First-principles data

- CdZnSSe [Pmm2], at 1.5 GPa: GLLB-SC electron effective mass 0.15 m₀
- orthorhombic BaPbTi2O6 [Pmm2], ε_biax = -0.8% in the (010) plane: DFT-PBEsol (remark: doubtful) electron effective mass 0.67 m₀
- hexagonal ordered W0.5Mo0.5SeTe [P-6m2]: LDA (VWN) electron effective mass 0.65 m₀
- orthorhombic LuTaO4 (lutetium tantalate) [Cmmm]: DFT-PBEsol (remark: doubtful) electron effective mass 0.88 m₀
- rhombohedral K2SBr3I3 [R3m]: DFT-PBEsol (remark: doubtful) electron effective mass 0.22 m₀
- trigonal Zn6SeTe5 [P3m1], uniaxial strain ∥ [1-100]: +2%: DFT-PBEsol electron effective mass 0.11 m₀
- cubic perovskite cesium strontium fluoride: DFT-PBEsol electron effective mass 0.46 m₀
- monoclinic Na6SiWO8 [P2], ε_biax = +0.5% in the (100) plane: DFT-r2SCAN electron effective mass 3.66 m₀
- rhombohedral MgSiN2 (magnesium silicon nitride) [R3m], ε_biax = +3% in the (0001) plane: DFT (LDA) electron effective mass 0.25 m₀
- rhombohedral CaMgPBr [R3m]: GLLB-SC electron effective mass 0.47 m₀
- rhombohedral PbBi2TiO6 [R3]: PW91 (remark: doubtful) electron effective mass 0.85 m₀
- Sr2ZrHfO6 [P4/mmm], at 8 GPa: DFT-r2SCAN electron effective mass 0.49 m₀